TaNbC (space group P-3m1) (+1.5% biaxial strain in the (11-20) plane, other dimensions held) was studied in optB86b-vdW, where its E_strained − E_unstrained equals 11.05 meV atom⁻¹ and its average in-plane stress (σ_xx + σ_yy)/2 (tensile > 0) equals 8.241 GPa.